* non-polar orthorhombic (Pbcn) HfO2 with Lu on 3.12% of the cation sites and Ta on 3.12% of the cation sites, stress-free, one quasi-random Hf30LuTaO64 cell: PBEsol (remark: not checked against measurements) pseudocubic short-axis length 4.906 Å, median of the three pseudocubic lattice parameters 5.203 Å, long-axis lattice parameter of the pseudocubic cell 5.719 Å
* monoclinic (P21/c) HfO2, clamped to the polar phase's (101) plane at +2% biaxial strain, in its own lowest orientation: r2SCAN (remark: not checked against measurements) pseudocubic short-axis length 4.996 Å, median of the three pseudocubic lattice parameters 5.119 Å, long-axis lattice parameter of the pseudocubic cell 5.130 Å
* Lu/Ta-codoped HfO$_{2}$ in the antipolar Pbca phase, 6.25 cation% Lu and 6.25 cation% Ta, stress-free, one quasi-random Hf28Lu2Ta2O64 cell: r2SCAN (remark: not checked against measurements) pseudocubic short-axis length 5.010 Å, median of the three pseudocubic lattice parameters 5.067 Å, long-axis lattice parameter of the pseudocubic cell 5.230 Å
* m-phase ZrO$_{2}$ (P21/c) with a titanium content of 6.25% of all cations, clamped to the polar phase's (111) plane at +2% biaxial strain, in its own lowest orientation, one quasi-random Zr30Ti2O64 cell: LDA (remark: not checked against measurements) pseudocubic short-axis length 4.902 Å, median of the three pseudocubic lattice parameters 5.058 Å, long-axis lattice parameter of the pseudocubic cell 5.279 Å
* P42/nmc Hf$_{0.5}$Zr$_{0.5}$O$_{2}$ containing 6.25 cation% La, 3.12 cation% Si and compensating vacancies on 1.56% of O sites, stress-free, one quasi-random Zr15Hf14La2SiO63 cell: PBEsol (remark: not checked against measurements) pseudocubic short-axis length 5.096 Å, median of the three pseudocubic lattice parameters 5.101 Å, long-axis lattice parameter of the pseudocubic cell 5.168 Å
* monoclinic P21/c HfO$_{2}$ co-doped with In (6.25%) and Ta (6.25%) on the cation sublattice, stress-free, one quasi-random Hf28In2Ta2O64 cell: LDA (remark: not checked against measurements) pseudocubic short-axis length 5.046 Å, median of the three pseudocubic lattice parameters 5.140 Å, long-axis lattice parameter of the pseudocubic cell 5.213 Å